DD-r²SCANH gives C6H9N5Pd in P-1, triclinic (at a pressure of 2 GPa) a calculated band gap of 6.10 eV.

DFT (LDA) predicts that KBa2BiO5 in Immm has a CBM effective mass of 0.62 mₑ.

PET-OMAD-S (machine-learned potential) predicts that Ga5In2 in R-3m, rhombohedral has a lowest zone-center optical phonon frequency (negative if imaginary) of 46.22 cm-1.

In the lab, unstrained Mn2N (orthorhombic, Pbcn) shows an ordered moment of 1.6 μB (for Mn, 120 K). MS2 predicts that Mn2N in Pnnm, orthorhombic (under biaxial strain of -1% in the (001) plane) has an average DOS within approximately ±0.2 eV of the Fermi level of 0.559 states/eV per atom, a spin polarisation near the Fermi level of -19.76 % and a largest local magnetic moment (spin contribution) of 2.367 Bohr magnetons.